Within r2SCAN ΔSCF on r2SCAN+rVV10 geometries, an N atom (bonded to N and C, and to Hf of the surface) of intact adsorbed benzotriazole on fluorinated m-HfO₂(-111) slab with 18.3 F atoms per nm² of surface (at a coverage of 0.76/nm²) (remark: its lab check passed, but had no case like this; the surface is metastable, as it has a lower form; a bond of the surface opens) is found to have a core-level N 1s binding energy (from the vacuum level of the adsorbate-free surface, calibrated to one measured line) of 407.17 eV.

ZrCl₄(ads) on clean Ru(10-10) (associative (non-dissociative) adsorption at 1.09 nm⁻²) was studied in r2SCAN+rVV10, where its net Bader charge on the adsorbate equals -0.40 e and its work function change on adsorption equals 0.10 eV.

The arsenic-silicon pair (AsSi–SiC) in 4H-SiC (lowest-energy configuration for each charge state) was studied in DD-r2SCAN (remark: not checked against measurements), where its relaxation volume (charge -1, Fermi level at the valence band top) equals 20.5 Å³, its relaxation volume (charge -1, Fermi level at the conduction band bottom) equals 20.1 Å³, its slope of the formation energy with tensile biaxial strain in the (001) plane (charge -1, Fermi level at the valence band top) equals -440 meV/%, its slope of the formation energy with tensile strain under uniaxial stress along [100] (charge -1, Fermi level at the valence band top, minimum over orientations) equals -254 meV/% and its slope of the formation energy with tensile strain under uniaxial stress along [100] (charge -1, Fermi level at the valence band top, maximum over orientations) equals -136 meV/%.

An O atom (bonded to 1 Si at 1.62 Å and 1 Sb at 2.02 Å with an angle of 151°; bonded to the added Sb; at the Si0.75Ge0.25/SiO2 interface at the channel's upper face) at a Si dangling bond (backed by one Ge, one O and one Si) with Sb in place of the Si (charge 0; 0.3 Å into the Si0.75Ge0.25 from the Si0.75Ge0.25/SiO2 interface at the channel's upper face) in a stack of HfO₂/SiO₂ gate stack on Si₀.₇₅Ge₀.₂₅(001) biaxially strained to Si was studied in r2SCAN ΔSCF on HSE06 geometries (remark: atoms' shifts narrowly missed their lab check; one small model of the interface; the alloy is an ordered stand-in), where its core-level O 1s binding-energy shift (relative to the same atom without the defect) equals -0.94 eV.

Within DFT (PBEsol), the N adatom on the (111) surface of Ir (space group Fm-3m, cubic) (unreconstructed stepped (332) surface, 12.5 Å wide terraces, close-packed B steps with triangular microfacets, N adsorbed in hcp hollows at the terrace center every 8.1 Å parallel to the step, each bound to 3 terrace Ir) is found to have a height above the unrelaxed terrace of 1.08 Å and a shortest N-Ir distance of 1.95 Å.

Within hybrid DFT (HSE06), near-interface V_Si in a SiO₂/Si₀.₇₅Ge₀.₂₅(110) stack (Si₀.₇₅Ge₀.₂₅ strained to Si) (Si₀.₇₅Ge₀.₂₅ side of interface 2, d = 6.5 Å, NN = 2 Ge + 2 Si) (remark: one site in one model; one charge is only metastable; this method missed its lab check) is found to have a vertical level above valence band of Si0.75Ge0.25 (charge +1 to 0) of 0.14 eV, a relaxation energy after the vertical transition (charge +1 to 0) of 0.41 eV and a mass-weighted displacement ΔQ between the charge states (+1/0) of 7.9 amu^½ Å.

One Ar atom in amorphous As2Se3 (at one cell's lowest site, centred 2.79 Å from the nearest atom of the undisturbed glass, closest contact Ar to Se 3.57 Å, at rest) was studied in r2SCAN+rVV10 (remark: a learned potential made the glass), where its Bader charge of Ar equals -0.03 e, its largest displacement of an atom of the glass equals 2.74 Å, its strain energy of the glass equals 0.09 eV and its strain energy that stays once the gas is removed equals 0.07 eV.

Within rev-vdW-DF2, the reaction SiH3CH3* → CH3* + SiH3* on Si-terminated tetragonal MoSi2(112) precovered with 6.5 CH3 per nm² (A = 1.24 nm²) (remark: this method missed its lab check on clean surfaces' barriers; the surface itself rearranges; the layer rearranges into a higher form than its reference, and a lower one may exist; the layer has a lower arrangement that the search missed; the barrier may be far too high, as the path may not begin at the reactant's lowest pose; counts from the reactant's rearranged layer; the top may be too high, as its layer is in a higher form than the reactant's; may include a further rebuilding of the surface) is found to have a reverse activation barrier from the separately adsorbed products of 2.22 eV.

the gas-phase protolysis TaH3Cp2 + HBr → TaH3CpBr + CpH was studied in ωB97X-D3(BJ), where its Ta-C distance (reacting bond in the first reactant) equals 2.38 Å, its Ta-C Mayer bond order (reacting bond in the first reactant) equals 2.00, its Hirshfeld charge on the Ta in the first reactant equals 0.25 e, its H-Br distance (reacting bond in the second reactant) equals 1.42 Å and its H-Br Mayer bond order (reacting bond in the second reactant) equals 0.99.

Osmium on the tantalum site (OsTa) in TaC (space group Fm-3m, cubic) was studied in optB86b-vdW on r2SCAN geometries (remark: not checked against measurements), where its solution energy (against bulk Os and bulk Ta) equals 3.89 eV.

Within r2SCAN with half a core hole, an O atom (neighbours Zn at 1.95 Å (which has 4 O), In at 2.16 Å (6 O), In at 2.18 Å (6 O), In at 2.24 Å (5 O)) in amorphous oxide with a metal composition of In:Ga:Zn = 2:1:1 (pristine, quenched model 6, 1 eV broadening, energies calibrated against the measured ZnO peak) (remark: not checked against measurements; a learned potential made the glass) is found to have a peak cross-section of the O K-edge absorption (1st of 4 peaks) of 0.91 Mb, a peak cross-section of the O K-edge absorption (2nd of 4 peaks) of 0.99 Mb, a peak cross-section of the O K-edge absorption (3rd of 4 peaks) of 0.91 Mb and a peak cross-section of the O K-edge absorption (4th of 4 peaks) of 0.39 Mb.

Within HSE06 ΔSCF on r2SCAN+rVV10 geometries, an N atom (in C8H20N2Ti; bonded to 2 C and Ti; one of 2 alike) of the adsorbed product of the step O-H* + O-Ti(NEt2)3* → (O)2Ti(NEt2)2* + HNEt2 (earlier: Ti(NEt2)4 binds at O-H and loses NEt2 as HNEt2) on hydroxylated (001) surface of anatase TiO₂ with 4.7 terminal OH groups per nm² (at a coverage of 0.78/nm²) (remark: not checked against measurements; the real surface's full reconstruction is left out; the product may have lower forms) is found to have a core-level N 1s binding-energy shift (relative to N bonded to 2 C and Ti in gaseous Ti(NEt2)4) of 0.53 eV.

Within optB88-vdW//rev-vdW-DF2, the reaction Si3H8* → SiH3SiH2* + SiH3* on Si-terminated C54-TiSi2(111) precovered with 10.3 CH3 per nm² (1.36 nm² cell) (remark: the same calculation in rev-vdW-DF2 missed its lab check on clean surfaces' barriers; the surface itself rearranges; it may split as it lands; the layer has a lower arrangement that the search missed; may include a further rebuilding of the surface; only an estimate, as no saddle converged) is found to have an activation barrier from the adsorbed reactant of 3.02 eV.

Within a mean-field microkinetic model on rev-vdW-DF2 (worse than guessing on published processes), thermal Ni(iPr-amd)2–SiH₂I₂ ALD of NiSi onto a NiSi(111) slab terminated by both Ni and Si (doses: 10 Pa for 2 s then 100 Pa for 10 s, with 5 s purges, iPr-amd: N,N'-diisopropylacetamidinate) (remark: this model missed its lab check; growth from the precursor alone may be false; the precursor already loosens a ligand as it lands; the model has no sink for the precursor's carbon, so any that stays limits growth; some by-products' volatility is assumed; no growth of NiSi, with solid SiC favoured; that may be false, as this functional puts deposition too far uphill) is found to have a net Ni growth per cycle (400 °C) of 0.10 atoms/nm² and a net Si growth per cycle (400 °C) of 0.20 atoms/nm².

Within TASK on r2SCAN geometries, BP:Sn (F-43m, [Sn] = 2.7×10²¹ cm⁻³, 6.25% of the B sublattice) (neutral dopants on a regular lattice, r2SCAN cell of the dopant-free crystal, SOC off) (remark: not checked against measurements) is found to have a shift of the valence band edge on doping (aligned at the host's cores) of 0.091 eV, a spectral weight kept by the valence band edge of 89 %, a share of the valence band edge on Sn of 6.8 %, a shift of the conduction band edge on doping (aligned at the host's cores) of -0.243 eV, a spectral weight kept by the conduction band edge of 84 % and a share of the conduction band edge on Sn of 10 %.

Within HSE06 on r2SCAN+rVV10 geometries, MgCl₂ on PtS₂ (antiparallel heterobilayer, AbC BaC stacking) (stacking written from the bottom layer up, anion sites capitalized, lattice mismatch fully accommodated by strain) (remark: not checked against measurements) is found to have a valence band maximum relative to the vacuum above (at 0.50 of the way from Γ to K) of -6.919 eV, a share of the valence band maximum on layer 1 from the bottom of 99 %, a share of the valence band maximum on layer 2 from the bottom of 1 %, a conduction band minimum relative to the vacuum above (at 0.46 of the way from Γ to M) of -4.287 eV, a share of the conduction band minimum on layer 1 from the bottom of 99 % and a share of the conduction band minimum on layer 2 from the bottom of 1 %.